Formula; Space group; Case; Theory; Specific surface energy [J/m^2]
orthorhombic ordered Hf0.25Ti1.75N (010); Imm2, #44; film thickness 3.5 Å; DFT-r2SCAN; 2.5
orthorhombic Sr2Cu3O5 (100); Cmmm, #65; film thickness 5.8 Å; MACE-MPA-0 (machine-learned potential); 0.8